Simulation summary

1. PbHfSr2O6 in I4/m, #87: r²SCAN (remark: doubtful: it includes the strain energy of another functional's geometry) energy of formation -2.83 eV/atom
2. PbSnSi14 in P-42m, #111: PBEsol lowest optical phonon at the zone centre (negative if imaginary) 62.26 cm⁻¹
3. Ta3SnCGe3 in Cm, #8: SevenNet-0 (machine-learned potential) (remark: doubtful: it relaxed to a cell whose proportions differ from the given one's by over 8%) energy of formation 0.00 eV/atom
4. NbScO4 in Cmmm, #65, +1.5% [100] uniaxial strain: MACE-MPA-0 (machine-learned potential) energy relative to the unstrained cell 3.312 meV/atom, uniaxial stress, positive in tension 5.743 GPa